First-principles data

| Compound | Space group | Case | Method | Remark | top zone-centre optical mode [1/cm] |
|---|---|---|---|---|---|
| RbYSTe | R3m | on the lattice of CsYSTe | hybrid DFT (HSE06) | without LO-TO splitting | 231 |
| Ga2SbBi | I-42d | - | MACE-MPA-0 (machine-learned potential) | without LO-TO splitting | 192 |